[r²SCAN+rVV10] C6H8N4S (No. 14): bulk elastic modulus = 13 GPa
[PBEsol] copper indium germanide (Cu6InGe) (No. 25): bulk elastic modulus = 139 GPa
[r²SCAN+rVV10] bismuth aluminum sulfide (Bi3AlS6) (No. 36): bulk elastic modulus = 61 GPa
[PBEsol] zeta-Cu10Sn3 (No. 176): bulk elastic modulus = 133 GPa
[r²SCAN+rVV10] lead praseodymium iodide (PbPr2I2) (No. 166): bulk elastic modulus = 23 GPa
[r2SCAN] sodium platinum oxide (NaPt3O6) (No. 65): bulk elastic modulus = 188 GPa
[r²SCAN+rVV10] Ti5CN4 (No. 166): bulk elastic modulus = 294 GPa
[r2SCAN] intermetallic Y5Ir2Au (No. 140): bulk elastic modulus = 76 GPa
[r2SCAN] intermetallic Ta3Al (No. 223): bulk elastic modulus = 186 GPa
[r2SCAN] ordered Ba0.25Sr0.75ZrO3 (No. 6): bulk elastic modulus = 158 GPa
[r2SCAN] palladium telluride (Pd3Te2) (No. 63): bulk elastic modulus = 115 GPa
[r2SCAN] magnesium thioaluminate (No. 227): bulk elastic modulus = 87 GPa